* ordered Cd0.125Zn0.875Se0.25Te0.75 [Pmm2], ε_biax = +1.6% in the (010) plane, all other strains zero: GLLB-SC calculated minimum direct energy gap 1.443 eV